| Formula | Case | Theory | Remark | Result |
|---|---|---|---|---|
| layered hexagonal (held flat) ZnO with Ge on 4.17% of the cation sites and compensating vacancies on 4.17% of the cation sites | stress-free, one quasi-random Zn44Ge2O48 cell | HSE06 on r2SCAN+rVV10 geometries | this method missed its lab check | calculated energy gap (counting any defect levels) 2.57 eV |
| alpha-quartz silica | S(O) defect, charge +1, C1 symmetry, atom: the defect's S, with 2 Si as neighbours | DFT (r2SCAN) | - | Einstein frequency along the stiffest axis (all other atoms fixed) 397 cm⁻¹; second-highest vibrational wavenumber from the single-atom partial Hessian (all other atoms frozen) 320 cm⁻¹; lowest vibrational wavenumber from the single-atom partial Hessian (all other atoms frozen) 163 cm⁻¹ |
| adsorbate-free 4H-SiC(11-20) surface | C atom (in C2H5; bonded to 2 H and C, and to Si of the surface) of reacted ZnEt2 (split into C2H5Zn (on C and Si) and C2H5 (on Si)), coverage 0.93 per nm² | r2SCAN ΔSCF on r2SCAN+rVV10 geometries | not checked against measurements; other products may be lower | core-level binding-energy shift of C 1s with respect to C bonded to 2 H, C and Zn in ZnEt2 vapor -0.45 eV; initial-state contribution to the C 1s core-level shift relative to C bonded to 2 H, C and Zn in gas-phase ZnEt2 1.00 eV; final-state (screening) part of the C 1s shift (relative to C bonded to 2 H, C and Zn in gaseous ZnEt2) -1.45 eV |
| amorphous In-Ga-Zn oxide (In:Ga:Zn = 1:4:1) | Ga atom (bonded to 5 O; 2.87 Å from the defect) at interstitial H (charge -1; as H on metal; nearest metals Zn at 1.8 Å, In at 1.9 Å, Ga at 2.9 Å, Zn at 2.9 Å and In at 3.1 Å) | LAK on r2SCAN geometries | such values missed their lab check; a learned potential made the glass; usually not the lowest form at this charge | ⁷¹Ga NMR quadrupolar coupling parameter C_Q 22.0 MHz |
| wurtzite gallium nitride | Ag(Ga) defect, charge -1, spin 1/2, about C3v symmetry, nucleus: Ga with 4 N at 1.92 to 1.96 Å, 1.92 Å from the atom with the most spin, mean of 3 alike | DD-PBE0 on HSE06 geometries | - | e²qQ/h for ⁶⁹Ga 8.96 MHz; ∫(ρ↑ − ρ↓) dV over the atom's Voronoi cell -0.001 electrons |
| splitting of IrCl(CO)3* into IrCl(CO)2* and CO* on the (111) face of iridium with preadsorbed chlorine at 6.8 × 10¹⁴ cm⁻² | 1.03 nm² cell | RPBE//rev-vdW-DF2 | the layer rearranges into a higher form than its reference, and a lower one may exist; the reactant is unbound in this method, so this means little | reaction barrier measured from the adsorbed reactant 0.47 eV |
| slab model of the monoclinic ZrO2 (111) surface (P21/c, free-standing, 6 cation layers) | bare, doped with 2 La for Zr and 1 O vacancy per 49 Å² cell, dopants in the second cation layer | PBEsol on r2SCAN+rVV10 geometries | the same calculation in r2SCAN+rVV10 missed its lab check | segregation energy relative to the film center (negative if favorable) -0.662 eV per La |
| bixbyite yttrium oxide | Bi(Y) defect, on the Y site with 6 O neighbours at a mean 2.28 Å, net spin 1 μB at charge -1 and 0 μB at charge -2, in a metastable form at charge -1 | HISS | one charge is never the lowest (negative U) | mass-weighted displacement ΔQ between charge states -1 and -2 4.23 amu^½ Å; largest atom displacement on changing charge state, -1/-2 0.26 Å |
| O transfer from adsorbed cyclo[CH(O)CHCH2CH2CHCH] to the Rh(100) surface to form adsorbed chd | chd: 1,3-cyclohexadiene | harmonic transition-state theory on rev-vdW-DF2 | this method missed its lab check on barriers | lg(k_fwd/s⁻¹) at 200 °C 4.7; lg(k_fwd/s⁻¹) at 300 °C 6.2; lg(k_fwd/s⁻¹) at 400 °C 7.3; lg(k_rev/s⁻¹) at 300 °C, site-normalised, unit coverages -0.9 |
| a free-standing (101) film of 8 cation layers cut from polar orthorhombic (Pca21) Hf0.5Zr0.5O2 | polar axis c, Hf and Zr in alternate planes, at -3% biaxial strain, bare | r2SCAN+rVV10 | not checked against measurements | energy of the bulk counterpart under the same strain above the strain-free bulk P21/c phase 117.9 meV per cation |
| In-Zn-O in the amorphous phase (In:Zn at. ratio 1:2) | Zn atom (bonded to 3 O; to 4 O without the defect; 3.21 Å from the defect) at interstitial H (charge -1; as a hydroxyl; nearest metals Zn at 2.4 Å, Zn at 2.5 Å, In at 2.9 Å, Zn at 3.0 Å and In at 3.1 Å) | HSE06 on r2SCAN geometries | such values missed their lab check; a learned potential made the glass; it may ionize in a larger cell; metals trap two of the electrons, and in HSE06 such forms are almost never as stable as charge +1; includes a lasting rearrangement of the glass | ⁶⁷Zn C_Q 50.1 MHz |
| A-type lanthanum oxide | Si(La)-Ge(La) associate, charge +1, spin 1/2, about C1 symmetry, nucleus: La with 7 O at 2.31 to 3.01 Å, 4.88 Å from the atom with the most spin | PBEsol on HSE06 geometries | this charge is never the stable one; the isotropic part lacks core polarization | ¹³⁹La Fermi contact hyperfine coupling 18.2 MHz; anisotropic ¹³⁹La hyperfine coupling constant b (A∥ = a + 2b) 2.83 MHz |